Computed values

Q: What does r²SCAN give for TaCu₅ in P-62m, no. 189?
A: The cell volume per atom is 12.6 A^3/atom.

Q: What does MACE-MPA-0 (machine-learned potential) give for CuHgInTe₃ in Cm, no. 8?
A: The B0 is 40 GPa.